[r²SCAN] NaPS3 [No. 161]: net magnetic moment = 0.00 μB per atom
[r2SCAN+rVV10] AsLaO3 [No. 221]: net magnetic moment = 0.00 μB per atom